{"compound": "freestanding Hf0.5Zr0.5O2 membrane with (101) faces and 6 cation layers, derived from the polar oIII polymorph (Pca2_1)", "system": "c-axis polarization, plane-by-plane Hf/Zr alternation, 1×2 surface supercell, 1 extra O²⁻ on the positive surface and as many missing from the negative surface per 74 Å²", "method": "HSE06 on r2SCAN+rVV10 geometries", "remark": "not checked against measurements; the k-mesh can miss a band edge", "electron affinity (from the bulk band edge, polarization's positive face) [eV]": 2.22, "electron affinity (from the bulk band edge, polarization's negative face) [eV]": 1.56}
{"compound": "a free-standing (001) film of 6 cation layers cut from polar orthorhombic (Pca21) ZrO2", "system": "polar axis c, at +1.5% biaxial strain, with 1 × (OH⁻ added on the positive face and H⁺ added on the negative face) per 27 Å² cell", "method": "r2SCAN+rVV10", "remark": "not checked against measurements; sensitive to the arrangement of H; the k-mesh can miss a band edge", "electron affinity (from the bulk band edge, polarization's positive face) [eV]": 2.43, "electron affinity (from the bulk band edge, polarization's negative face) [eV]": 2.22}
{"compound": "nonpolar o-phase (Pbcn) HfO2 (011) film with 8 layers of metal ions and vacuum on both sides", "system": "indices in the a, b, c = 4.9, 5.7, 5.2 Å setting, adsorbate-free", "method": "HSE06 on r2SCAN+rVV10 geometries", "remark": "not checked against measurements; the k-mesh can miss a band edge", "electron affinity (from the bulk band edge, mean of both faces) [eV]": 2.29}
{"compound": "8-cation-layer unsupported (001) slab of anatase TiO2 (space group I41/amd)", "system": "no adsorbates", "method": "one-shot HSE06 on r2SCAN+rVV10 orbitals and geometries", "remark": "not checked against measurements; one-shot gaps come out too wide in this compound; the k-mesh can miss a band edge", "electron affinity (from the bulk band edge, mean of both faces) [eV]": 3.87}